transition-state theory on rev-vdW-DF2//r2SCAN+rVV10 (no better than guessing on published processes) gives the initial uptake of (ethylcyclopentadienyl)(pyrrolyl)ruthenium after the inhibitor bis(dimethylamino)dimethylsilane (100 Pa; a layer with a one-molecule gap in each cell wherever it stays, which leaves SiOCH with none) on bare Cu(111) versus methylated amorphous SiO2 (a model of SiOCH), with 2.8 Si-CH3 and 1.4 OH per nm² (precursor at 10 Pa) (remark: this method missed its lab check on sticking probabilities; first steps on ideal surfaces, not a film's selectivity; one patch of a glass that a learned potential made; the limits are for a further step that takes 1 s or no time; the slab may have a lower form; this approach missed its lab check on selectivity; uptake on Cu(111) may be too high) a lower bound on log10 of the ratio of uptake rates, Cu(111) to SiOCH, at 150 °C of 3.6, a lower bound on log10 of the ratio of uptake rates, Cu(111) to SiOCH, at 250 °C of 2.2, a lower bound on log10 of the ratio of uptake rates, Cu(111) to SiOCH, at 350 °C of 1.4, an upper bound on log10 of the uptake-rate ratio, Cu(111) to SiOCH, at 150 °C of 12.8, an upper bound on log10 of the uptake-rate ratio, Cu(111) to SiOCH, at 250 °C of 4.7 and an upper bound on log10 of the uptake-rate ratio, Cu(111) to SiOCH, at 350 °C of 3.4.